{"formula": "AlCu2Li", "sg": "Fm-3m, #225", "xc": "r2SCAN", "electrical resistivity of a square nanowire 8 nm wide at 300 K (r2SCAN) [μΩ cm]": 12.4}
{"formula": "RbReO3", "sg": "Pm-3m", "xc": "r2SCAN", "electrical resistivity of a square nanowire 8 nm wide at 300 K (r2SCAN) [μΩ cm]": 14.4}
{"formula": "half-Heusler CdCuSb", "xc": "r2SCAN", "electrical resistivity of a square nanowire 8 nm wide at 300 K (r2SCAN) [μΩ cm]": 30.9}
{"formula": "Ti3B2C2", "sg": "R-3m", "xc": "r2SCAN", "electrical resistivity of a square nanowire 8 nm wide at 300 K (r2SCAN) [μΩ cm]": 39.4}